First-principles data

a-Sb$_{37}$P$_{15}$Se$_{26}$S$_{22}$ | r2SCAN+rVV10 (remark: a learned potential made the glass) | density ρ: 4.574 g/cc | modulus of elasticity: 21.7 GPa | average number of nearest neighbors per atom: 2.63 | mean bond length ⟨d⟩: 2.537 Å | energy of formation from the elements: -0.115 eV per atom
a-Co$_{80}$B$_{14}$C$_{6}$ | r²SCAN (remark: a learned potential made the glass) | density ρ: 8.390 g/cc | average number of nearest neighbors per atom: 11.9 | mean bond length ⟨d⟩: 2.399 Å | energy of formation from the elements: 0.116 eV per atom
amorphous Si72Ca17Y11 oxynitride with 20% N | r2SCAN+rVV10 (remark: a learned potential made the glass) | density ρ: 3.004 g/cc | modulus of elasticity: 100 GPa | mean coordination of the cations: 4.58 | mean bond length ⟨d⟩: 1.928 Å | energy of formation from the elements: -2.74 eV per atom
amorphous Al59Si22Zr19 oxynitride with 7% N | r2SCAN+rVV10 (remark: a learned potential made the glass) | density ρ: 3.536 g/cc | modulus of elasticity: 139 GPa | mean coordination of the cations: 4.72 | mean bond length ⟨d⟩: 1.862 Å | energy of formation from the elements: -3.07 eV per atom
a-As$_{38}$Te$_{62}$ | r2SCAN+rVV10 (remark: a learned potential made the glass) | density ρ: 5.448 g/cc | modulus of elasticity: 19.9 GPa | average number of nearest neighbors per atom: 2.50 | mean bond length ⟨d⟩: 2.685 Å | energy of formation from the elements: 0.121 eV per atom
a-Ge$_{22}$S$_{65}$Se$_{13}$ | r2SCAN+rVV10 (remark: a learned potential made the glass) | density ρ: 2.730 g/cc | modulus of elasticity: 11.4 GPa | average number of nearest neighbors per atom: 2.44 | mean bond length ⟨d⟩: 2.218 Å | energy of formation from the elements: -0.152 eV per atom
a-Ge$_{45}$Ga$_{17}$Se$_{26}$Te$_{12}$ | r2SCAN+rVV10 (remark: a learned potential made the glass) | density ρ: 5.117 g/cc | modulus of elasticity: 48.0 GPa | average number of nearest neighbors per atom: 3.42 | mean bond length ⟨d⟩: 2.515 Å | energy of formation from the elements: -0.129 eV per atom
amorphous 36.1In$_{2}$O$_{3}$-50.3ZnO-13.6GeO$_{2}$ (mol%) | r2SCAN+rVV10 (remark: a learned potential made the glass) | density ρ: 6.245 g/cc | modulus of elasticity: 99.6 GPa | mean coordination of the cations: 5.04 | mean bond length ⟨d⟩: 2.075 Å | energy of formation from the elements: -1.70 eV per atom
a-Fe$_{38}$Co$_{24}$P$_{24}$Al$_{14}$ | r²SCAN (remark: a learned potential made the glass) | density ρ: 6.535 g/cc | average number of nearest neighbors per atom: 11.7 | mean bond length ⟨d⟩: 2.537 Å | energy of formation from the elements: -0.215 eV per atom
amorphous 68.4ZnO-21.1Ga$_{2}$O$_{3}$-10.5In$_{2}$O$_{3}$ (mol%) | r2SCAN+rVV10 (remark: a learned potential made the glass) | density ρ: 5.589 g/cc | modulus of elasticity: 94.5 GPa | mean coordination of the cations: 4.48 | mean bond length ⟨d⟩: 1.984 Å | energy of formation from the elements: -1.74 eV per atom
a-As$_{29}$Se$_{59}$Te$_{12}$ | r2SCAN+rVV10 (remark: a learned potential made the glass) | density ρ: 4.607 g/cc | modulus of elasticity: 15.2 GPa | average number of nearest neighbors per atom: 2.31 | mean bond length ⟨d⟩: 2.461 Å | energy of formation from the elements: 0.00347 eV per atom
a-Hf$_{0.78}$Al$_{0.22}$O$_{1.446}$N$_{0.296}$ | r2SCAN+rVV10 (remark: a learned potential made the glass) | density ρ: 8.636 g/cc | modulus of elasticity: 167 GPa | mean coordination of the cations: 5.87 | mean bond length ⟨d⟩: 2.072 Å | energy of formation from the elements: -3.26 eV per atom
a-As$_{17}$Te$_{45}$S$_{38}$ | r2SCAN+rVV10 (remark: a learned potential made the glass) | density ρ: 4.457 g/cc | modulus of elasticity: 17.3 GPa | average number of nearest neighbors per atom: 2.22 | energy of formation from the elements: 0.0590 eV per atom
amorphous Si57Al23Ti20 oxide | r2SCAN+rVV10 (remark: a learned potential made the glass) | density ρ: 2.553 g/cc | modulus of elasticity: 73.1 GPa | mean coordination of the cations: 4.17 | mean bond length ⟨d⟩: 1.702 Å | energy of formation from the elements: -3.05 eV per atom
amorphous 50.4Ga$_{2}$O$_{3}$-49.6SnO$_{2}$ (mol%) | r2SCAN+rVV10 (remark: a learned potential made the glass) | density ρ: 5.835 g/cc | modulus of elasticity: 129 GPa | mean coordination of the cations: 5.15 | mean bond length ⟨d⟩: 1.967 Å | energy of formation from the elements: -1.91 eV per atom
amorphous Zn62Ga26In6Si6 oxide | r2SCAN+rVV10 (remark: a learned potential made the glass) | density ρ: 5.340 g/cc | modulus of elasticity: 96.4 GPa | mean coordination of the cations: 4.38 | mean bond length ⟨d⟩: 1.954 Å | energy of formation from the elements: -1.82 eV per atom
amorphous Al86Zr14 oxide | r2SCAN+rVV10 (remark: a learned potential made the glass) | density ρ: 3.647 g/cc | modulus of elasticity: 156 GPa | mean coordination of the cations: 4.94 | mean bond length ⟨d⟩: 1.875 Å | energy of formation from the elements: -3.30 eV per atom
amorphous 72.2ZnO-16.7SnO$_{2}$-7.2Al$_{2}$O$_{3}$-3.9Ga$_{2}$O$_{3}$ (mol%) | r2SCAN+rVV10 (remark: a learned potential made the glass) | density ρ: 5.372 g/cc | modulus of elasticity: 101 GPa | mean coordination of the cations: 4.46 | mean bond length ⟨d⟩: 1.969 Å | energy of formation from the elements: -1.86 eV per atom
amorphous 38.9ZrO$_{2}$-29.2TiO$_{2}$-23.8HfO$_{2}$-8.1Y$_{2}$O$_{3}$ (mol%) | r2SCAN+rVV10 (remark: a learned potential made the glass) | density ρ: 5.888 g/cc | modulus of elasticity: 130 GPa | mean coordination of the cations: 6.29 | mean bond length ⟨d⟩: 2.108 Å | energy of formation from the elements: -3.61 eV per atom
a-Ge$_{36}$Se$_{57}$S$_{7}$ | r2SCAN+rVV10 (remark: a learned potential made the glass) | density ρ: 4.124 g/cc | modulus of elasticity: 18.7 GPa | average number of nearest neighbors per atom: 2.70 | mean bond length ⟨d⟩: 2.374 Å | energy of formation from the elements: -0.206 eV per atom
amorphous In51Zn40Zr9 oxide | r2SCAN+rVV10 (remark: a learned potential made the glass) | density ρ: 6.320 g/cc | modulus of elasticity: 106 GPa | mean coordination of the cations: 5.11 | mean bond length ⟨d⟩: 2.102 Å | energy of formation from the elements: -1.90 eV per atom
a-Hf$_{0.55}$Al$_{0.23}$Si$_{0.22}$O$_{1.191}$N$_{0.463}$ | r2SCAN+rVV10 (remark: a learned potential made the glass) | density ρ: 6.949 g/cc | modulus of elasticity: 149 GPa | mean coordination of the cations: 5.20 | mean bond length ⟨d⟩: 1.989 Å | energy of formation from the elements: -2.84 eV per atom
a-As$_{7}$Se$_{93}$ | r2SCAN+rVV10 (remark: a learned potential made the glass) | density ρ: 4.190 g/cc | modulus of elasticity: 11.6 GPa | average number of nearest neighbors per atom: 2.08 | mean bond length ⟨d⟩: 2.369 Å | energy of formation from the elements: 0.0703 eV per atom
amorphous 75SiO$_{2}$-25La$_{2}$O$_{3}$ (mol%) | r2SCAN+rVV10 (remark: a learned potential made the glass) | density ρ: 4.252 g/cc | modulus of elasticity: 69.8 GPa | mean coordination of the cations: 5.35 | mean bond length ⟨d⟩: 2.123 Å | energy of formation from the elements: -3.32 eV per atom
a-As$_{44}$Ge$_{20}$Se$_{36}$ | r2SCAN+rVV10 (remark: a learned potential made the glass) | density ρ: 4.489 g/cc | modulus of elasticity: 20.8 GPa | average number of nearest neighbors per atom: 2.85 | mean bond length ⟨d⟩: 2.444 Å | energy of formation from the elements: -0.0327 eV per atom
a-As$_{37}$S$_{39}$Se$_{24}$ | r2SCAN+rVV10 (remark: a learned potential made the glass) | density ρ: 3.530 g/cc | modulus of elasticity: 14.6 GPa | average number of nearest neighbors per atom: 2.36 | mean bond length ⟨d⟩: 2.328 Å | energy of formation from the elements: -0.0444 eV per atom
amorphous 37Y$_{2}$O$_{3}$-37SiO$_{2}$-16.4TiO$_{2}$-9.6HfO$_{2}$ (mol%) | r2SCAN+rVV10 (remark: a learned potential made the glass) | density ρ: 4.723 g/cc | modulus of elasticity: 112 GPa | mean coordination of the cations: 5.82 | mean bond length ⟨d⟩: 2.132 Å | energy of formation from the elements: -3.58 eV per atom
a-Mo$_{78}$W$_{22}$ | r²SCAN (remark: a learned potential made the glass) | density ρ: 11.82 g/cc | average number of nearest neighbors per atom: 12.9 | mean bond length ⟨d⟩: 2.888 Å | energy of formation from the elements: 0.361 eV per atom
amorphous 61.4SiO$_{2}$-20.5Li$_{2}$O-18.1GeO$_{2}$ (mol%) | r2SCAN+rVV10 (remark: a learned potential made the glass) | density ρ: 2.725 g/cc | modulus of elasticity: 71.5 GPa | mean coordination of the cations: 3.98 | mean bond length ⟨d⟩: 1.768 Å | energy of formation from the elements: -2.62 eV per atom
amorphous In56Zn20Mg19Ga5 oxide | r2SCAN+rVV10 (remark: a learned potential made the glass) | density ρ: 6.050 g/cc | modulus of elasticity: 114 GPa | mean coordination of the cations: 5.14 | mean bond length ⟨d⟩: 2.100 Å | energy of formation from the elements: -1.93 eV per atom
amorphous 25Ta$_{2}$O$_{5}$-43.7HfO$_{2}$-31.2MgO (mol%) | r2SCAN+rVV10 (remark: a learned potential made the glass) | density ρ: 7.653 g/cc | modulus of elasticity: 127 GPa | mean coordination of the cations: 5.78 | mean bond length ⟨d⟩: 2.031 Å | energy of formation from the elements: -3.27 eV per atom
amorphous 87TiO$_{2}$-13Ta$_{2}$O$_{5}$ (mol%) | r2SCAN+rVV10 (remark: a learned potential made the glass) | density ρ: 5.113 g/cc | modulus of elasticity: 120 GPa | mean coordination of the cations: 5.70 | mean bond length ⟨d⟩: 1.949 Å | energy of formation from the elements: -3.22 eV per atom